half-Heusler IrZrSb
functional: the RPA on formation and cohesion (on r2SCAN's orbitals)
remark: from hcp Zr
energy of formation from the elements within the RPA: -1.04 eV/atom

arsenic pentoxide (As2O5) [C2/c]
functional: the RPA on formation and cohesion (on r2SCAN's orbitals)
energy of formation from the elements within the RPA: -1.26 eV/atom
cohesive energy in the random-phase approximation: 3.82 eV/atom
expt.: As2O5 (P212121): cohesive energy 4.32 eV per atom; As2O5 (orthorhombic, P212121): formation enthalpy -924.9 kJ/mol, or -1.369 eV/atom (298.15 K)

B3O3N [Pmc21]
functional: the RPA on formation and cohesion (on r2SCAN's orbitals)
energy of formation from the elements within the RPA: -2.11 eV/atom
cohesive energy in the random-phase approximation: 6.25 eV/atom

Be13C5N2 [I-4m2]
functional: the RPA on formation and cohesion (on r2SCAN's orbitals)
energy of formation from the elements within the RPA: -0.53 eV/atom
cohesive energy in the random-phase approximation: 4.86 eV/atom

Nb2Zr3Ge3 [P63/mcm]
functional: the RPA on formation and cohesion (on r2SCAN's orbitals)
remark: from hcp Zr
energy of formation from the elements within the RPA: -0.80 eV/atom

AlLa3C [Pm-3m]
functional: the RPA on formation and cohesion (on r2SCAN's orbitals)
energy of formation from the elements within the RPA: -0.19 eV/atom

tetragonal barium carbide [I4/mmm]
functional: the RPA on formation and cohesion (on r2SCAN's orbitals)
energy of formation from the elements within the RPA: -0.19 eV/atom
cohesive energy in the random-phase approximation: 5.53 eV/atom
expt.: formation enthalpy -18 kcal/mol (298 K)

copper disulfide (CuS2) [Pnma]
functional: the RPA on formation and cohesion (on r2SCAN's orbitals)
energy of formation from the elements within the RPA: -0.12 eV/atom
cohesive energy in the random-phase approximation: 3.03 eV/atom

ordered GaAs0.75P0.25 [P-43m]
functional: the RPA on formation and cohesion (on r2SCAN's orbitals)
remark: from grey As
energy of formation from the elements within the RPA: -0.45 eV/atom

magnesium orthotellurate (Mg3TeO6) [R3]
functional: the RPA on formation and cohesion (on r2SCAN's orbitals)
energy of formation from the elements within the RPA: -2.41 eV/atom
cohesive energy in the random-phase approximation: 4.51 eV/atom

BeMgSiC2 [P3m1]
functional: the RPA on formation and cohesion (on r2SCAN's orbitals)
energy of formation from the elements within the RPA: -0.21 eV/atom
cohesive energy in the random-phase approximation: 4.85 eV/atom

boron arsenate (BAsO4) [Cc]
functional: the RPA on formation and cohesion (on r2SCAN's orbitals)
energy of formation from the elements within the RPA: -1.90 eV/atom
cohesive energy in the random-phase approximation: 4.94 eV/atom